| compound | case | functional | remark | result |
|---|---|---|---|---|
| thermal ALD of Co on Co(0001) from CoCl2, then SiH4 | doses: 10 Pa for 2 s then 100 Pa for 10 s, with 5 s purges | a mean-field microkinetic model on rev-vdW-DF2 (worse than guessing on published processes) | this model missed its lab check; growth may be false or begin too cold, as the functionals may put it too far downhill; some by-products' volatility is assumed; self-limited growth; growth may be false, as a reactant would probably just condense | net Co loading per cycle at T = 100 °C 26 atoms/nm²; net Co loading per cycle at T = 200 °C 25 atoms/nm² |
| thermal ALD of CoSi2 on Si-terminated CoSi2(111) from Co(CO)3(NO), then SiH3CH3 | doses: 10 Pa for 2 s then 100 Pa for 10 s, with 5 s purges | a mean-field microkinetic model on r2SCAN+rVV10//rev-vdW-DF2 (worse than guessing on published processes) | this model missed its lab check; the model has no sink for the precursor's carbon, so any that stays limits growth; saturation is unsure, as dense layers rebuild the surface; no growth of CoSi2, with solid C favoured; that may be false, as this functional puts deposition too far uphill | net Co loading per cycle at T = 300 °C 0.00 atoms/nm²; net Si loading per cycle at T = 300 °C 0.00 atoms/nm² |